When a sheet of HgSe (Pnma) (2 layers) is calculated with HISS, the electron affinity is 4.21 eV.

When an orthorhombic TiPtSi2(100) slab (Pmn21) (8.0 Å film) is calculated with HSE06, the density of states within about 0.2 eV of the Fermi level is 0.306 states/eV per atom.

We ran r2SCAN+D3(BJ)-ATM on v_C (q = 0) in tetragonal Si11C (P-4m2) (48-atom cell) and found that its density of states within about 0.4 eV of the Fermi level is 0.069 states/eV per atom.

We ran HSE12s on a tetragonal HgSb2(110) slab (I41/amd) (6.2 Å film) and found that its work function is 4.49 eV.